Cu(BF4)F (P2_1/c) by r2SCAN+U+rVV10 -> density 3.40 g/cm3
Zr3Os2AuSb3 (Imm2) by GGA-PBEsol -> density 10.53 g/cm3, ΔE vs. competing phases 16 meV per atom
NiSnSi2O7 (C2) by r2SCAN+U -> density 4.66 g/cm3, ΔE vs. competing phases 42 meV per atom
silicon phosphide (SiP) (P-62c) by r2SCAN+rVV10 -> density 2.30 g/cm3, ΔE vs. competing phases 11 meV per atom, cohesive energy 4.34 eV atom⁻¹; vs experimental value: SiP (Cmc21): density = 2.4 g/cm³ (powder)
LiZn2SnO4 (I-42m) by r²SCAN -> density 5.27 g/cm3, ΔE vs. competing phases 171 meV per atom, cohesive energy 3.96 eV atom⁻¹, DOS at EF 0.22 per eV per atom
wurtzite iron mononitride by GGA-PBEsol -> density 6.33 g/cm3, ΔE vs. competing phases 117 meV per atom, DOS at EF 0.58 per eV per atom
Y2InTe4 (R-3m) by optB86b-vdW -> density 5.70 g/cm3, ΔE vs. competing phases 86 meV per atom, DOS at EF 0.60 per eV per atom
KLaCd2Te4 (P-3m1) by r2SCAN+rVV10 -> density 5.17 g/cm3, cohesive energy 3.31 eV atom⁻¹
TiBe2C2 (P-3m1) by optB86b-vdW -> density 3.68 g/cm3, ΔE vs. competing phases 12 meV per atom, DOS at EF 0.09 per eV per atom
Cu2VTe2 (I-42d) by HSE06+D3 -> density 6.93 g/cm3, ΔE vs. competing phases 123 meV per atom
Bi2Nb10O7 (I4/mmm) by r²SCAN -> density 8.60 g/cm3, ΔE vs. competing phases 102 meV per atom, cohesive energy 6.22 eV atom⁻¹, DOS at EF 0.35 per eV per atom
Zr8Tc (R32) by r²SCAN -> density 6.90 g/cm3, ΔE vs. competing phases 129 meV per atom, cohesive energy 5.72 eV atom⁻¹, DOS at EF 1.29 per eV per atom
K3NbO4 (P-1) by r2SCAN+rVV10 -> density 3.59 g/cm3, cohesive energy 4.99 eV atom⁻¹
Al3Si10P3 (Pmm2) by r2SCAN+rVV10 -> density 2.33 g/cm3, ΔE vs. competing phases 48 meV per atom, cohesive energy 4.60 eV atom⁻¹
Re4PS8Br2 (P-1) by r2SCAN+rVV10 -> density 6.01 g/cm3, ΔE vs. competing phases 18 meV per atom, cohesive energy 4.73 eV atom⁻¹
Hf3NbN4 (Pm-3m) by r²SCAN -> density 12.48 g/cm3, ΔE vs. competing phases 86 meV per atom, cohesive energy 7.27 eV atom⁻¹, DOS at EF 0.36 per eV per atom
Cs2CuTaSe4 (Fddd) by r²SCAN -> density 5.00 g/cm3, ΔE vs. competing phases 7 meV per atom, cohesive energy 4.09 eV atom⁻¹
RbYF4 (Cmcm), nonmagnetic calculation by r²SCAN -> density 3.32 g/cm3, cohesive energy 5.34 eV atom⁻¹
SrHfZr2N4 (R-3m) by r²SCAN -> density 8.01 g/cm3, ΔE vs. competing phases 36 meV per atom, cohesive energy 6.59 eV atom⁻¹, DOS at EF 0.21 per eV per atom
LaW2Al4 (I4/mmm) by r²SCAN -> density 8.12 g/cm3, ΔE vs. competing phases 89 meV per atom, cohesive energy 5.13 eV atom⁻¹, DOS at EF 0.50 per eV per atom
B2P2O7F2 (P-3) by r²SCAN -> density 2.77 g/cm3, ΔE vs. competing phases 68 meV per atom, cohesive energy 5.63 eV atom⁻¹
KTlIn2TeSe3 (P2_1) by r2SCAN+rVV10 -> density 5.95 g/cm3, ΔE vs. competing phases 11 meV per atom, cohesive energy 3.23 eV atom⁻¹
chalcopyrite silver aluminium sulfide (I-42d) by r²SCAN -> density 3.89 g/cm3, ΔE vs. competing phases -79 meV per atom, cohesive energy 4.01 eV atom⁻¹; vs experimental value: density = 3.94 g/cm³ (chalcopyrite)
ZrSn2O6 (Pbcn) by r²SCAN -> density 6.48 g/cm3, ΔE vs. competing phases 31 meV per atom, cohesive energy 5.71 eV atom⁻¹
tantalum monocarbide (TaC) (P6_3/mmc) by r²SCAN -> density 14.20 g/cm3, ΔE vs. competing phases 52 meV per atom, cohesive energy 8.42 eV atom⁻¹, DOS at EF 0.29 per eV per atom; vs experimental value: TaC (Fm-3m): cohesive energy = 391 kcal/mol; TaC (cubic, Fm-3m): density = 14.5 g/cm³ (293 K)
perovskite LiNiH3 by r²SCAN -> density 3.44 g/cm3, ΔE vs. competing phases -21 meV per atom, cohesive energy 2.93 eV atom⁻¹, DOS at EF 0.14 per eV per atom
RbLi2ErCl6 (P312) by r2SCAN+rVV10 -> density 2.83 g/cm3, ΔE vs. competing phases 31 meV per atom
Hg2Ge2O7 (Fd-3m) by r2SCAN+rVV10 -> density 8.91 g/cm3, ΔE vs. competing phases 173 meV per atom, cohesive energy 3.69 eV atom⁻¹, DOS at EF 0.50 per eV per atom
ScZrS2 (P6_3/mmc) by GGA-PBEsol -> density 4.85 g/cm3, ΔE vs. competing phases 133 meV per atom, DOS at EF 0.66 per eV per atom
Nb2OF4 (Im-3m) by r²SCAN -> density 5.24 g/cm3, ΔE vs. competing phases 258 meV per atom, cohesive energy 5.51 eV atom⁻¹, DOS at EF 0.34 per eV per atom
La2HAsO2 (Cmcm) by r2SCAN+D4 -> density 5.97 g/cm3, ΔE vs. competing phases 33 meV per atom
lanthanum oxysulfide (La2O2S) (Amm2) by r²SCAN -> density 5.40 g/cm3, cohesive energy 6.69 eV atom⁻¹; vs experimental value: La2O2S (P-3m1): density = 5.77 g/cm³